Task: estimate the rev-vdW-DF2 result for cubic TiRhCuAl (space group F-43m, cubic).
Answer: mean density of states in a window of roughly ±0.4 eV centred on E<sub>F</sub> 0.703 states/eV per atom

Q: What does HSE06 hybrid DFT give for Hg<sub>In</sub> in monoclinic Ag<sub>5</sub>InSn (space group C2/c, monoclinic) (1 in 4)?
A: The mean density of states in a window of roughly ±0.4 eV centred on E<sub>F</sub> is 0.229 states/eV per atom.